Compound  Symmetry  Case  Method  Room-temperature resistivity [μΩ-cm]
Pd5SnSi  P4/mmm  -  PBEsol  12.5
Rh3Cu  P4/mmm, No. 123  keeping the IrRh3 lattice  PBEsol  6.9
AlZr3C2 MAX phase  -  -  r2SCAN  32.6
Ga4N3As  P3m1  -1.5% biaxial strain in the (10-10) plane  PBEsol  42.9